Computed values

Q: What does r²SCAN give for the (0001) surface of Sc5Ta2B12 [R-3m]?
A: The surface formation energy is 1.15 J/m2.